DFT results

TiWNiSi3 (space group #38)
functional: DFT-r2SCAN
formation energy: -0.30 eV atom⁻¹

Ni5AgIn9 (space group #157)
functional: WC
remark: doubtful: it includes the strain energy of another functional's geometry
formation energy: -0.06 eV atom⁻¹